Calculated properties

* Mn2Te3 (P6_3/mcm): r2SCAN interband ε2 (0.5 eV) 72, interband ε2 (0.75 eV) 49, interband ε2 (1 eV) 31, interband ε2 (1.25 eV) 20, interband ε2 (1.5 eV) 14, interband ε2 (2 eV) 8.6
* C24H16Cl2Cu2N2O2 (P-1): r2SCAN+rVV10 elastic constant (C11) 27.4 GPa, elastic constant (C12) 8.3 GPa, elastic constant (C13) 13.3 GPa, elastic constant (C22) 40.7 GPa, elastic constant (C23) 18.0 GPa, elastic constant (C33) 40.0 GPa
* Si2C2H3Cl5 (P-1): r2SCAN+rVV10 elastic constant (C24) 3.5 GPa, elastic constant (C25) -3.5 GPa, elastic constant (C26) -1.3 GPa, elastic constant (C34) 2.0 GPa, elastic constant (C35) -0.5 GPa, elastic constant (C36) -1.2 GPa
* Cs3RbK2F6 (C2/m): HSE06 calculated least direct gap 7.61 eV, calculated band gap with spin-orbit coupling 7.58 eV
* Ca2WMoO6 (C2/m): r2SCAN+U electrons per atom (filled shells, W 5d) 3.3, band centre from the valence band top (filled shells, W 5d) -5.65 eV, electrons per atom (filled shells, Mo 4d) 4.1, band centre from the valence band top (filled shells, Mo 4d) -3.78 eV, electrons per atom (filled shells, O 2p) 5.1, band centre from the valence band top (filled shells, O 2p) -4.79 eV
* Ba2Au3Sn4Sb (P-4m2): r2SCAN interband ε2 (0.5 eV) 68, interband ε2 (0.75 eV) 32, interband ε2 (1 eV) 30, interband ε2 (1.25 eV) 27, interband ε2 (1.5 eV) 26, interband ε2 (2 eV) 19
* Chevrel-phase CeMo6Se8: r2SCAN mean Bader basin volume (Ce) 21.5 Å³, mean Bader basin volume (Mo) 14.2 Å³, mean Bader basin volume (Se) 26.2 Å³
* Hf4GaGe7 (I-4m2): r2SCAN formation energy -0.50 eV per atom
* Y4RhTeSe2 (P2/m): r2SCAN+rVV10 elastic constant (C46) 18.8 GPa
* Sr2NiRh3Ga4 (P-4m2): r2SCAN mean Bader charge (Sr) 1.39 e, mean Bader charge (Ni) -0.36 e, mean Bader charge (Rh) -1.04 e, mean Bader charge (Ga) 0.18 e
* ScInSnI6 (P312): r2SCAN+rVV10 mean Bader basin volume (Sc) 11.6 Å³, mean Bader basin volume (In) 31.4 Å³, mean Bader basin volume (Sn) 24.7 Å³, mean Bader basin volume (I) 50.1 Å³
* Sc4PbC2Bi (P-6m2): r2SCAN mean Bader basin volume (Sc) 11.1 Å³, mean Bader basin volume (Pb) 34.5 Å³, mean Bader basin volume (C) 18.9 Å³, mean Bader basin volume (Bi) 33.8 Å³
* LiLuPtPb (F-43m): r2SCAN states at the Fermi level 0.005 per eV per atom
* RbNaAgH3 (P21/m): r2SCAN distance to the next valence band 0.30 eV
* RbRa2Fe2F9 (P1): r2SCAN+U electron effective mass 12.00 electron masses
* CsLi2(OH)3 (P2_1/m): r2SCAN energy above hull 0.0 meV/atom, cohesive energy 3.74 eV/atom, density 3.22 g/cm³